Computed values

initially bare AlN(10-10), after adsorbing 1.1 HCl per nm², 0.93 nm² cell by r2SCAN+rVV10 (remark: from a provisional projection) -> average H–N ICOHP of added H bonded to 1 N -8.53 eV, ⟨ICOBI⟩(H–N), added H, CN_N = 1 0.86
β-Si3N4(0001) with 6.0 F and 6.0 NH per nm², after adsorbing 2.7 HF per nm², 1.50 nm² cell by r2SCAN+rVV10 (remark: a rebuilt layer, which a real surface needn't reach; from a provisional projection) -> average H–N ICOHP of added H bonded to 1 N -8.78 eV, ⟨ICOBI⟩(H–N), added H, CN_N = 1 0.80